Computed values

| Formula | Space group | Theory | Result |
|---|---|---|---|
| YSc5In2 | Pbam | DFT-r2SCAN | volume 24.2 Å³/atom |
| orthorhombic SnIn₃Sc₄ | Pmm2 | DFT-r2SCAN | reflectance dip wavelength 400 nm; reflectivity at the dip wavelength 34 % |
| rhombohedral SnIn₂Au₄ | R-3m | DFT-r2SCAN | width of the hyperbolic region 0.00 eV; interband ε2 averaged over 800–2500 nm 71 |
| orthorhombic Ti₂Te | Cmcm | DFT-r2SCAN | free-carrier plasma energy without interband screening 3.24 eV; smallest eigenvalue of the unscreened plasma frequency tensor 3.01 eV; first (lowest) plasmon energy 18.86 eV; solar absorptance αs (opaque) 44 %; visible transmittance T_vis at a film thickness of 10 nm 22 %; width of the hyperbolic region 0.00 eV |
| hexagonal Rh₆BaSiSb₃ | P-6m2 | DFT-r2SCAN | lightness in the CIE L*a*b* color space 78; CIE a* -1; b* 0.00; C* 1 |
| monoclinic C₇H₅BrO₂ | P2₁/c | r²SCAN+rVV10 | energy offset between the first and second valence bands 0.00 eV |
| monoclinic Ti₂Bi₂O₇ | C2/m | DFT-r2SCAN | b-axis electron effective mass 0.69 m₀; effective mass of conduction electrons along a direction inclined 17° to the reciprocal lattice vector a* 1.5 m₀; effective electron mass at 17° to the c direction 2.2 m₀ |
| orthorhombic Ga₃LaBaO₇ | Cmm2 | DFT-r2SCAN | shear modulus of elasticity 44.5 GPa; elastic modulus 117 GPa; Poisson's coefficient ν 0.31; theoretical density 5.49 g cm⁻³; modulus of hydrostatic compression 104 GPa; universal elastic anisotropy index 0.26 |